Calculated properties

* Al₂GeMgO₆ (R3), lattice fixed to that of MgAl₂SnO₆: DFT (r2SCAN) hole mass (harmonic mean over directions) 2.204 m_e
* CH4N2Te (Pnma): rVV10 hole mass (harmonic mean over directions) 1.642 m_e
* Al₂O₆Zn₃ (R3m): DFT (r2SCAN) hole mass (harmonic mean over directions) 1.383 m_e, shear modulus (Hill average) 57.75 GPa, Young's modulus (Hill average) 156.9 GPa, elastic constant C11 261.6 GPa, elastic constant C12 162.8 GPa
* C₂N₂O₆S₂ (C2/c): r²SCAN+rVV10 (remark: doubtful) hole mass (harmonic mean over directions) 6.468 m_e
* ordered Rb₀.₈Cs₀.₂H (R3̄m): DFT (r2SCAN) (remark: doubtful) hole mass (harmonic mean over directions) 0.915 m_e
* R-Nb₂O₅, +2% isotropic strain within the (010) plane: TASK (remark: doubtful) hole mass (harmonic mean over directions) 2.073 m_e
* C₁₀H₁₄O₄Pt (P1̄), pressure: 6 GPa: MVS (remark: doubtful) hole mass (harmonic mean over directions) 1.485 m_e
* Cd₃S₄Sn (Pm): WC hole mass (harmonic mean over directions) 0.875 m_e
* BrCs (Pm3̄m), lattice fixed to that of TlBr: DFT-PBEsol hole mass (harmonic mean over directions) 0.701 m_e
* ordered Cd₀.₂₅Zn₀.₅Hg₀.₂₅Se₀.₇₅Te₀.₂₅ (Cc): vdW-DF-C09 (remark: doubtful: the gap is so narrow that the bands may be inverted) hole mass (harmonic mean over directions) 0.094 m_e
* C₇H₈N₄Te (P2₁), -3% isotropic strain within the (010) plane: mBEEF hole mass (harmonic mean over directions) 5.284 m_e
* Hf₃N₈Si₃ (R3), +4.5% isotropic strain within the (0001) plane: AM05 (remark: doubtful) hole mass (harmonic mean over directions) 2.105 m_e